r²SCAN predicts that Au2BaP2Sr in #119 has an average volume per atom of 24.5 Å^3/atom. HSE06+D3(BJ) gives Se6SnTaTi in #156 a near-Fermi-level density of states (DOS, window half-width ≈ 0.4 eV) of 0.210 states/eV per atom. HSE06 predicts that Ga3Al5As7Sb in Cm has a computed largest eigenvalue gap in the neighborhood of the Fermi level of 1.624 eV and a computed HOMO-LUMO energy gap ΔEHL of 1.624 eV. r²SCAN+D3(BJ) predicts that a (010)-oriented Nb2O6Y surface in #12 (film 3.8 angstroms in thickness) has a computed band gap Eg of 0.00 eV. SG4 gives a neutral Ca vacancy in Ca4GaSb in P4/mmm (24-atom cell, from the pure elements) (remark: doubtful: it includes the strain energy of another functional's geometry) a defect formation enthalpy ΔHf of 1.81 eV. r²SCAN gives the point defect Ga_Al (next to 6 Ni) in Al9Cu2Ni2Pt2 in #164 (1/27 substitution) a substitution energy of 0.43 eV. HSE06 predicts that the (11-20) surface of BaBePH in P3m1 (6.0 Å film) has a surface energy per unit area of 0.58 J/m2. HSE06 gives Cd3HgAs8 in C222 (remark: doubtful) a computed band gap Eg of 0.60 eV. PBEsol predicts that the point defect Zn_Rh in CoRhRu in #156 (1/9 substitution) has a substitution energy of 0.04 eV. HSE06+D3(BJ) gives Ga2In2SSe3 in #156 a computed largest eigenvalue gap in the neighborhood of the Fermi level of 1.495 eV and a computed HOMO-LUMO energy gap ΔEHL of 1.495 eV. HSE06 gives the (100) surface of SrS3 in P-421m (16.6 Å film) a surface energy per unit area of 0.35 J/m2. PBEsol predicts that the neutral point defect Cr_P in CrLaO8P2 in #147 (supercell size: 36 atoms) has a total magnetization of the cell of 10 μB and a maximum local spin moment of 2.407 μB. r²SCAN predicts that the (11-20) surface of Ag3Al4 in R-3m (4.4 Å film) has a film thickness (nucleus to nucleus) of 2.887 Å. r²SCAN gives Pb3S2Se in #11 an a of 7.401 Å, a cell parameter along the b axis of 4.272 Å, a lattice constant c of 10.47 Å, a density of 7.672 g cm⁻³, a nearest-neighbor distance averaged over all atoms of 3.004 Å and a β angle of the conventional unit cell of 90.05 deg. MACE-MPA-0 (machine-learned potential) predicts that ScCoGe in P-62m has a c44 of 87.13 GPa, a Poisson's ratio (Voigt–Reuss–Hill average) of 0.297, a polycrystalline longitudinal sound velocity of 5.714 km/s, a transverse acoustic velocity vT in polycrystalline form of 3.072 km/s and a θD^el of 410.8 K. r²SCAN gives a (11-20)-oriented CMo2N2Ta surface in #187 (film 5.8 angstroms in thickness) a surface energy per unit area of 3.09 J/m2. HSE06 predicts that the neutral point defect V_Ag in AgCu2S4Sb in #121 (32-atom supercell, elemental reference states) (remark: doubtful: it includes the strain energy of another functional's geometry) has a defect formation enthalpy ΔHf of 1.19 eV. HSE06 gives Cu substituting for Ga in BaAu2GaGe in Cmme (1 in 6) (remark: doubtful) a substitution energy of 0.76 eV. r²SCAN+SOC predicts that the (110) surface of Mg3PdZn in C2/m (8.7 Å film) (remark: doubtful) has a near-Fermi-level density of states (DOS, window half-width ≈ 0.2 eV) of 0.365 states/eV per atom. HSE06 gives Al6FeRu in #31 an absorption edge at α = 10 μm⁻¹ of 1.497 eV, a reflectance R at λ = 589 nm of 43.69 %, an index of refraction n for 589 nm light of 4.555 and an Im(ñ) at 193 nm of 2.636. MACE-MPA-0 (machine-learned potential) predicts that AlAs2B6InSb6 in #42 has a formation energy from the elements of 0.25 eV atom⁻¹. HSE06 predicts that the point defect Pb_Bi in Bi2FeHfO6 in #14 (1/8 substitution) (remark: doubtful: it includes the strain energy of another functional's geometry) has a substitution energy of 0.14 eV. PBEsol gives the point defect Ag_Mg (14-fold site) in BaMg6Sn2 in #123 (1/24 substitution) a near-Fermi-level density of states (DOS, window half-width ≈ 0.4 eV) of 0.355 states/eV per atom. PBEsol gives the point defect Fe_Co in BaCo2F6 in #162 (1/6 substitution) a total magnetization of the cell of 19 μB and a maximum local spin moment of 3.711 μB.